First-principles data

## α-Al2O3 (R-3c), Ge on Al's site next to interstitial H, charge -1, spin 1/2, about C3 symmetry, nucleus: O with 4 Al at 1.84 to 1.99 Å, 5.09 Å from the atom with the most spin, mean of 3 alike
PBEsol on HSE06 geometries results
a_iso(¹⁷O): -4.29 MHz
b(¹⁷O) in A∥ = a + 2b: -0.66 MHz
CQ(¹⁷O): 2.59 MHz
Voronoi spin population of the atom: 0.004 electrons

## α-quartz SiO2 (P3221), F on O's site next to a vacancy of O, charge 0, spin 1/2, about C1 symmetry, nucleus: O with 2 Si at 1.61 Å, 3.47 Å from the atom with the most spin
HSE06 results
a_iso(¹⁷O): -11.3 MHz
b(¹⁷O) in A∥ = a + 2b: -2.94 MHz
CQ(¹⁷O): -5.56 MHz
EFG asymmetry parameter η: 0.19
Voronoi spin population of the atom: 0.036 electrons
l = 0 projected spin population in the atom's PAW sphere: 0.001 electrons

## monoclinic hafnium(IV) oxide, substitutional C on the O site (C_O), charge -1, spin 1/2, on the O site with 4 Hf at a mean 2.20 Å, about C1 symmetry, nucleus: O with 4 Hf at 2.13 to 2.27 Å, 2.66 Å from the atom with the most spin
PBEsol on HSE06 geometries results
remark: this charge is never the stable one
a_iso(¹⁷O): -5.77 MHz
b(¹⁷O) in A∥ = a + 2b: -4.77 MHz
CQ(¹⁷O): -0.73 MHz
Voronoi spin population of the atom: 0.029 electrons